First-principles data

| formula | symmetry | theory | result |
|---|---|---|---|
| tetragonal Fe$_{8}$Co$_{11}$Ge$_{4}$ | P$\bar{4}$2m | DFT-r2SCAN | E$_{f}$ -0.18 eV per atom |
| tetragonal AgNi$_{4}$O$_{8}$ (301) | I4/m | DFT-r2SCAN | work function Φ 5.95 eV |